DFT results

RPBE gives an individual Nb adatom at the Cu(111) B-step with triangular microfacets (remark: the same calculation in r2SCAN+rVV10 missed its lab check on barriers; the adatom is metastable, as it's lower once it enters or rearranges the surface; the saddle is unconfirmed; functionals disagree on its spin) a diffusion barrier for hops on the terrace above the step of 0.039 eV, an Ehrlich-Schwoebel (ES) barrier, hopping mechanism, as descent saddle minus terrace saddle of 0.767 eV and an Ehrlich–Schwoebel barrier for exchange (step-descent saddle energy minus terrace saddle energy) of -0.030 eV.
PBEsol predicts that the In monomer at an A step (square microfacet) on Pd(111) (remark: the same calculation in r2SCAN+rVV10 missed its lab check on barriers) has a diffusion barrier for hops on the terrace above the step of 0.095 eV, an energy barrier for hops parallel to the step, at its lower edge of 0.340 eV, a barrier for adatom descent by rolling over the step edge, from the upper-edge site of 0.384 eV, an Ehrlich-Schwoebel (ES) barrier, hopping mechanism, as descent saddle minus terrace saddle of 0.373 eV, a descent saddle-point energy for the exchange mechanism, relative to the upper-edge adsorption site of 0.479 eV and an Ehrlich–Schwoebel barrier for exchange (step-descent saddle energy minus terrace saddle energy) of 0.468 eV.